Computed values

At the r2SCAN level, Zr2AlGe2 in Pmmn shows a net moment of 0.00 μB per atom.
According to r2SCAN, B2 KCl in Pm$\bar{3}$m has a net moment of 0.00 μB per atom.
According to r2SCAN+U, FeMn$_{2}$AgO$_{6}$ in C2/m has a net moment of 0.00 μB per atom.
According to r2SCAN, SiAs2 in P-42m has a net moment of 0.00 μB per atom.
At the PBE level, NaHI$_{2}$ in R$\bar{3}$m shows a net moment of 0.00 μB per atom.
At the r2SCAN+rVV10 level, Ag$_{3}$RbSe$_{2}$ in C2/m shows a net moment of 0.00 μB per atom.
At the PBE level, vacancy-ordered double perovskite Cs2WBr6 in Fm-3m shows a net moment of 0.22 μB per atom.
According to r2SCAN, GdMg3N3 in P63/mmc has a net moment of 1.00 μB per atom.
According to r2SCAN+U, WI$_{3}$ in P6$_{3}$/mcm has a net moment of 0.00 μB per atom.
At the r2SCAN+D4 level, N$_{2}$H$_{4}$As$_{4}$S$_{4}$ in C2 shows a net moment of 0.00 μB per atom.
At the PBEsol level, VZrSb in I4/mmm shows a net moment of 0.00 μB per atom.
According to r2SCAN+U, FeCoAgBa$_{3}$O$_{8}$ in Cm (remark: the magnetic order is undecided) has a net moment of 0.57 μB per atom.